Computed values

According to AM05, YPt2Sn (Fm-3m) has a D(E) averaged from about 0.2 eV below to about 0.2 eV above E_F of 0.492 states/eV per atom and a mean Fermi velocity ⟨v_F⟩ of 7.199 10⁵ m/s.